Within PBEsol, YAlGe(010) (space group Cmcm) (film 20.6 angstroms in thickness) (remark: doubtful) is found to have a D(E) averaged from about 0.2 eV below to about 0.2 eV above EF of 0.356 states/eV per atom.

Within MACE-MPA-0 (machine-learned potential), a zirconium-for-titanium substitution (site 2 of 2) in ordered Hf₀.₂₅Ti₀.₇₅Si₂ (space group C222) (1 out of 6) is found to have a substitutional energy of 0.11 eV.

Within r²SCAN, ordered Ga₀.₅Al₀.₅N (space group P3m1) is found to have a calculated largest Eg near the Fermi energy of 3.420 eV and a calculated occupied-unoccupied gap of 3.420 eV.

AgSnTeSe (space group R3m) was studied in MACE-MPA-0 (machine-learned potential) (remark: without LO-TO splitting), where its ω_max(Γ) equals 135 cm⁻¹.

A neutral vacancy on the gallium sublattice (site 1 of 2) in YGa₂N₃ (space group P3m1) (24-atom host supercell, chemical potentials taken from the elemental phases) was studied in PET-OMat-S (machine-learned potential), where its formation energy equals 6.33 eV.

A two-dimensional structure of Hf₂ZrSe₆ (space group P3̄1m) (3-layer) was studied in LDA, where its electron affinity (EA) equals 5.46 eV.

A germanium-for-boron substitution in Al₃BSb₂As₂ (space group Pmm2) (1 out of 4) was studied in LDA (remark: doubtful), where its net spin magnetisation per cell equals 0.258 Bohr magnetons and its maximum site-projected spin moment equals 0.059 Bohr magnetons.

ordered SnS₁.₂₅Te₀.₇₅ (space group R3m) was studied in PBE, where its θD from the mean sound velocity equals 157.2 K.

Within PBEsol, MgZn₂Te₃(112̄0) (space group P3m1) (film 4.4 angstroms in thickness) is found to have a surface energy σ of 0.28 J/m2.

A cadmium-for-zinc substitution (site 2 of 6) in Zn₆S₅Se (space group P3m1) (1 out of 18) was studied in SevenNet-l3i5 (machine-learned potential), where its substitutional energy equals 0.42 eV.

ScVB₂(010) (space group P2₁/m) (film 9.2 angstroms in thickness) was studied in PBE (remark: doubtful: it includes the strain energy of another functional's geometry), where its surface energy σ equals 2.56 J/m2.

Br substituting for Se (site 2 of 2) in HfSSe (space group R3m) (1 in 8) was studied in RPBE (remark: doubtful: it includes the strain energy of another functional's geometry), where its substitutional energy equals 0.09 eV.

A film with its surfaces parallel to the (010) planes of Li₂Ga (approximately 9 Å thick) was studied in PBEsol, where its lattice constant a equals 4.296 angstrom, its cell length b equals 4.469 angstrom, its mean distance to the closest neighbouring atom equals 2.689 angstrom and its separation of the outermost nuclei along the surface normal equals 8.824 angstrom.

CoNiCu (space group I4mm) was studied in PBE, where its elastic tensor component C12 equals 72.98 GPa, its elastic tensor component C13 equals 144.4 GPa, its elastic tensor component C33 equals 230.9 GPa, its elastic tensor component C44 equals 112.4 GPa, its maximum site-projected spin moment equals 1.688 Bohr magnetons and its polycrystalline Poisson's ratio ν (Hill average) equals 0.304.

Within LDA (VWN), Ge(0001) (space group P6₃/mmc) (film 12.4 angstroms in thickness) (remark: doubtful: it includes the strain energy of another functional's geometry) is found to have a surface energy σ of 0.54 J/m2. When Ge (Fd-3m) is measured, the surface energy is 1.06 J/m² ({111} implied).

Within MACE-MPA-0 (machine-learned potential), La2ScAlO6 (space group R-3) is found to have a mean atomic volume of 12.2 Å3/atom.

The (010) surface of InGaAl2Sb4 (space group Cm) (11.0 Å film) was studied in PBEsol, where its electron affinity (EA) equals 4.22 eV.

Within PBE, Ti2NCl (space group P-6m2) is found to have a mean atomic volume of 12.5 Å3/atom.

NaZnAs (space group P4/nmm) was studied in r²SCAN, where its calculated largest Eg near the Fermi energy equals 0.927 eV and its calculated occupied-unoccupied gap equals 0.927 eV.

A two-dimensional structure of ordered W₀.₅Mo₀.₅S₁.₂₅Se₀.₇₅ (space group Cm) (number of layers: 1) was studied in PET-MAD-S 1.6+D3(BJ) (machine-learned potential), where its cleavage energy Ecl equals 0.48 J/m2.

Pd₄S(100) (space group P4̄2₁c) (film 7.6 angstroms in thickness) was studied in r²SCAN (remark: doubtful: it includes the strain energy of another functional's geometry), where its surface energy σ equals 1.32 J/m2.

Within r²SCAN, HCdOCl(112̄0) (space group P6₃mc) (film 5.5 angstroms in thickness) is found to have a calculated Eg (direct) of 3.487 eV.

A neutral vacancy on the molybdenum sublattice in cubic Laves phase ZrMo₂ (24 atoms/cell) was studied in WC, where its D(E) averaged from about 0.4 eV below to about 0.4 eV above EF equals 0.883 states/eV per atom.

A selenium-for-arsenic substitution (next to 1 Sn and 3 Zn) in ZnSnAs₂ (space group R3m) (doped with 7.14% selenium) was studied in PBE, where its lattice constant a equals 4.227 angstrom, its lattice parameter c equals 20.62 angstrom, its average of the 4 shortest interatomic distances from the doping site equals 2.611 angstrom and its per-atom volume change ΔV/V0 equals 1.066 %.